{"formula": "thallium magnesium trifluoride", "sg": "P63/mmc, hexagonal", "xc": "r2SCAN", "calculated band gap [eV]": 5.13}
{"formula": "Mo3O8(NO3)2", "sg": "Imm2, orthorhombic", "xc": "HSE06", "calculated minimum direct band gap [eV]": 3.54, "bandgap calculated with spin–orbit coupling (SOC) [eV]": 3.13}